compound  system  functional  remark  area-normalised count of contacts from film zirconium to electrode iridium [per nm²]  d_min(Zr_film–Ir_electrode) [angstrom]  average Zr(film)–Ir(electrode) contact distance [angstrom]
a shorted capacitor of polar (Pca21) Hf0.5Zr0.5O2 (111) between Ir(111) electrodes  6 cation planes thick, ordered alloy, fcc Ir strained to fit the film, abrupt single-domain model, polarization counted from cubic fluorite, with 1/2 H added for each outermost cation at its top interface, polarized toward the top interface, at the interface that the polarization points away from  r2SCAN+rVV10  not checked against measurements  13.3  3.05  3.38